Simulation summary

| Crystal | Space group | Case | Functional | Remark | Mean density of states in a window of roughly ±0.2 eV centred on EF [states/eV per atom] |
|---|---|---|---|---|---|
| CuO (101) surface | P42/mmc | slab thickness = 10.1 Å | BLYP+U | - | 0.501 |
| C14 Mg2Y (10-10) surface | - | slab thickness = 5.2 Å | DFT (PBE) | - | 1.226 |
| YB12 (001) surface | Fm-3m | slab thickness = 3.7 Å | DFT (PBE) | - | 0.367 |
| TaN (10-10) surface | P-62m | slab thickness = 15.1 Å | DFT (PBE) | - | 0.370 |
| α-Bi | - | - | DFT (PBEsol) | doubtful | 0.069 |
| RuRh2CoAl4 | P4mm | (110) surface, 4.2 Å film | r2SCAN meta-GGA | - | 0.798 |
| HfPtSi2 (010) surface | Pmn21 | slab thickness = 11.4 Å | DFT (PBEsol) | - | 0.369 |
| hcp Ru | P63/mmc | (0001) surface, 6.4 Å film | DFT (PBE) | - | 0.845 |